DFT results

Compound & Space group & Method & Remark & Enthalpy of formation [eV/atom] & experiment \\
\hline
CaFe2O4 & I41/amd & DFT-PBEsol & - & -1.72 & CaFe2O4 (Pnma): formation enthalpy -363.37 kcal/mol (298 K) \\
Mo3SnTe8 & P-6m2 & DFT (LDA) & doubtful: it includes the strain energy of another functional's geometry & -0.18 & - \\
La2CdGa & Amm2 & DFT-PBE & - & -0.39 & - \\
W2Sn2Se7Te & P3m1 & vdW-DF-C09 & doubtful: it includes the strain energy of another functional's geometry & -0.16 & - \\